Q: What does ωB97M-V/SMD//B3LYP-D4 give for the first intermediate in the aqueous cleavage of the Ge-O bond of Ge(GeH3)2(OH)-OGeH3 (a cluster model of germanium's native oxide) by H3PO4 (3 further explicit waters, etchant at 1 mol/L, associative path; at this point: adduct)?
A: The WBI of the Ge–O bond to the leaving group is 0.72, the net atomic charge of the germanium centre from intrinsic atomic orbitals is 0.86 e and the IAO charge on the leaving O is -0.87 e.

Q: What does ωB97M-V/SMD//B3LYP-D4 give for the second intermediate in Ge–O bond cleavage of Ge(OH)$_3$-OGe(OH)$_3$ (GeO$_2$ cluster model) by H$_3$PO$_4$ in water (4 further explicit waters, etchant at 1 mol/L, associative path; at this point: adduct)?
A: The WBI of the Ge–O bond to the leaving group is 0.36, the net atomic charge of the germanium centre from intrinsic atomic orbitals is 1.75 e and the IAO charge on the leaving O is -0.81 e.

Q: What does ωB97M-V/SMD//B3LYP-D4 give for the first intermediate in the aqueous cleavage of the Ge-O bond of Ge(OH)3-OH by water (3 further explicit waters, in pure water, associative path; at this point: adduct)?
A: The WBI of the Ge–O bond to the leaving group is 0.73, the net atomic charge of the germanium centre from intrinsic atomic orbitals is 1.74 e and the IAO charge on the leaving O is -0.89 e.

Task: estimate the ωB97M-V/SMD//B3LYP-D4 result for the third transition state (TS3) in the mechanism by which H$_3$PO$_4$ breaks the Ge–O bond of Ge(OH)$_3$-OGe(OH)$_3$ (a cluster representing GeO$_2$) in water (1 further explicit water, etchant at 1 mol/L, associative path; at this point: 2 H transfers).
Answer: WBI of the Ge–O bond to the leaving group 0.58, net atomic charge of the germanium centre from intrinsic atomic orbitals 1.75 e and IAO charge on the leaving O -0.82 e